stannite-type Cu2CdSiTe4, substitutional Sb impurity at the Te site, site fraction 1/16 | HSE | calculated largest spacing between adjacent energy levels near the Fermi level: 0.933 eV | calculated gap between the highest occupied and lowest unoccupied levels: 0.000 eV
Cu6SnWSe8 (F-43m), Mn substituting for Cu, 1 in 24 | CAM-B3LYP (remark: doubtful) | calculated largest spacing between adjacent energy levels near the Fermi level: 3.522 eV | calculated gap between the highest occupied and lowest unoccupied levels: 3.522 eV